Computed values

CH₃CH₂CH₂CH₃ adsorbate on γ-phase TiAl(110) with Al termination
functional: detailed balance with unit sticking on r2SCAN+rVV10//rev-vdW-DF2
remark: the same calculation in rev-vdW-DF2 missed its lab check on binding energies; the slab's lower magnetic state isn't used
log10(k_d/s⁻¹) for desorption at 200 °C: 12.4
log10(k_d/s⁻¹) for desorption at 300 °C: 12.9
log10(k_d/s⁻¹) for desorption at 400 °C: 13.1

bare bixbyite In2O3(111), reaction InCl3(NMe3)* + 3 H* (on O) → In vacancy holding 3 H + InCl3(NMe3)(g) at a top In atom (originally bonded to 5 O), 1.78 nm² cell
functional: rev-vdW-DF2//r2SCAN+rVV10
remark: not checked against measurements; a state may be metastable; the last uptake includes an O atom's return to its site
desorption energy of the etching product: 2.12 eV

gaseous Ag(O2CH)⁺, doublet, cation of: (formato)silver
functional: ωB97X-D3(BJ)
q_Hirshfeld(Ag): 0.77 e
Hirshfeld charge on the formato ligand: 0.24 e
Ag Hirshfeld spin population: 0.03
Hirshfeld spin population on the formato ligand: 0.97

a 4-atom Ni cluster on bare MgO(100), unreacted with the surface
functional: HSE06+D3(BJ)//r2SCAN+rVV10
remark: the same calculation in r2SCAN+rVV10 missed its lab check; the program warned about an electronic state
energy of the heaped or upright form less the flat-lying form: 0.19 eV